Calculated properties

| formula | symmetry | method | theoretical density [g/cm3] | mean nearest-neighbor separation [Å] | unit-cell parameter a [Å] | b-axis lattice constant [Å] | lattice parameter c [Å] | lattice angle β of the conventional cell [deg] |
|---|---|---|---|---|---|---|---|---|
| NbTaScYO8 | P2 | r2SCAN meta-GGA | 6.115 | 1.959 | 4.982 | 5.643 | 5.184 | 93.46 |